First-principles data

DFT-LDA gives cadmium tin sulfide (CdSnS$_2$) (#99) (remark: without LO-TO splitting) a top zone-centre optical mode of 295 cm⁻¹.
DFT (PBE) predicts that lithium silver carbide (LiAgC$_{12}$) (#191) (remark: without LO-TO splitting) has a top zone-centre optical mode of 1441 cm⁻¹.
DFT (PBEsol) predicts that indium aluminum phosphide (InAlP$_2$) (#115) (remark: without LO-TO splitting) has a top zone-centre optical mode of 422 cm⁻¹.
SevenNet-0 (machine-learned potential) gives intermetallic YTaPt$_2$ (#38) (remark: without LO-TO splitting) a top zone-centre optical mode of 169 cm⁻¹.